Computed values

| Crystal | Space group | Case | Method | Remark | Result |
|---|---|---|---|---|---|
| Au2CaGeSe2Te2 | C2 | in the Au2CaSiSe2Te2 lattice | r²SCAN | - | mean distance to the nearest neighbour 2.572 Å; mean distance from the Ge site to its 4 nearest neighbours 2.491 Å |
| VRu2Zn | P4/mmm | -1.5% uniaxial strain along [110], other dimensions held | r²SCAN | - | mean distance to the nearest neighbour 2.546 Å; shortest distance from Zn to its first shell of neighbours 2.586 Å; longest distance from Zn to its first shell of neighbours 2.612 Å |
| ZnBiTe | Pmn2_1 | in the NiBiTe lattice | r²SCAN | - | mean distance to the nearest neighbour 2.608 Å; mean distance from the Zn site to its 6 nearest neighbours 2.678 Å |
| Al2SSe2 | Imm2 | on the lattice of Ga2SSe2 | r²SCAN | doubtful: two programs disagree under PBEsol | mean distance to the nearest neighbour 2.279 Å |
| RbMgP | P4/nmm | in the KMgP lattice | r²SCAN | - | mean distance to the nearest neighbour 2.881 Å; mean distance from the Rb site to its 13 nearest neighbours 3.567 Å |
| CaYZn2Ga4 | Amm2 | on the lattice of CaYAu2Ga4 | r²SCAN | - | mean distance to the nearest neighbour 2.717 Å; mean distance from the Zn site to its first shell of neighbours 2.908 Å |
| V2GaC | R3m | in the Ta2GaC lattice | r²SCAN | - | mean distance to the nearest neighbour 2.293 Å; mean distance from the V site to its 3 nearest neighbours 2.084 Å |
| CdHgZn3Se5 | R3m | in the CdHgZn3S5 lattice | r²SCAN | - | mean distance to the nearest neighbour 2.382 Å; mean distance from the Se site to its 4 nearest neighbours 2.428 Å |
| SnSi5 | P3m1 | on the lattice of GeSi5 | r²SCAN | - | mean distance to the nearest neighbour 2.324 Å; mean distance from the Sn site to its 4 nearest neighbours 2.467 Å |
| RbIn2TlSe4 | P-6m2 | under biaxial strain of +2% in the (10-10) plane, other dimensions fixed | r²SCAN | - | mean distance to the nearest neighbour 2.946 Å; shortest distance from Se to its first shell of neighbours 2.786 Å; longest distance from Se to its first shell of neighbours 2.830 Å |
| indium(III) sulfide | C2/m | in the Sc2S3 lattice | r²SCAN | - | mean distance to the nearest neighbour 2.553 Å; mean distance from the In site to its 6 nearest neighbours 2.596 Å |
| Ti3S3Se2Te | P3m1 | in the Mo3S3Se2Te lattice | rVV10 | - | mean distance to the nearest neighbour 2.513 Å; mean distance from the Ti site to its 6 nearest neighbours 2.540 Å |
| InAl3N4 | Amm2 | -2.4% uniaxial strain along [100], other dimensions held | r²SCAN | - | mean distance to the nearest neighbour 1.902 Å; shortest distance from Al to its first shell of neighbours 1.843 Å; longest distance from Al to its first shell of neighbours 1.969 Å |
| YInSc2Al2N6 | Cm | +4.5% shear strain between [001] and [010] | r²SCAN | - | mean distance to the nearest neighbour 2.133 Å; shortest distance from In to its first shell of neighbours 2.245 Å; longest distance from In to its first shell of neighbours 2.383 Å |
| SrCu2Ga3 | P6/mmm | in the SrPd2Ga3 lattice | r²SCAN | - | mean distance to the nearest neighbour 2.736 Å; mean distance from the Cu site to its 6 nearest neighbours 2.645 Å |
| hexagonal germania | - | under biaxial strain of +3% in the (0001) plane, other dimensions fixed | r²SCAN | - | mean distance to the nearest neighbour 1.746 Å; shortest distance from O to its first shell of neighbours 1.746 Å; longest distance from O to its first shell of neighbours 1.750 Å |
| Pb2HfOS3 | Immm | in the Ba2HfOS3 lattice | HSE | - | mean distance to the nearest neighbour 2.580 Å; mean distance from the Pb site to its 9 nearest neighbours 3.274 Å |
| CaPdGa2Sn | I4mm | in the CaPdGa2Ge lattice | GGA-PBEsol | - | mean distance to the nearest neighbour 2.599 Å; mean distance from the Sn site to its 5 nearest neighbours 2.663 Å |
| Cs3RbTe2 | P-4m2 | in the Cs3RbSe2 lattice | r²SCAN | - | mean distance to the nearest neighbour 3.609 Å; mean distance from the Te site to its 8 nearest neighbours 3.621 Å |
| ScAuGe | F-43m | +1.6% [111] uniaxial strain, lateral dimensions fixed | r²SCAN | - | mean distance to the nearest neighbour 2.709 Å; shortest distance from Sc to its first shell of neighbours 2.713 Å; longest distance from Sc to its first shell of neighbours 2.724 Å |
| Lu4N3 | I4/mmm | in the Y4N3 lattice | r²SCAN | - | mean distance to the nearest neighbour 2.399 Å; mean distance from the Lu site to its first shell of neighbours 2.445 Å |
| platinum digermanide | Pnnm | under biaxial strain of +2% in the (001) plane, other dimensions fixed | r²SCAN | - | mean distance to the nearest neighbour 2.556 Å; shortest distance from Ge to its first shell of neighbours 2.552 Å; longest distance from Ge to its first shell of neighbours 2.581 Å |
| PbSnTeSe | P2_1/m | under +3.6% shear between [100] and [010] | r²SCAN | - | mean distance to the nearest neighbour 3.038 Å; shortest distance from Pb to its first shell of neighbours 3.112 Å; longest distance from Pb to its first shell of neighbours 3.275 Å |
| ZrAl | Cmcm | in the ZrSi lattice | r²SCAN | - | mean distance to the nearest neighbour 2.594 Å; mean distance from the Al site to its 9 nearest neighbours 2.718 Å |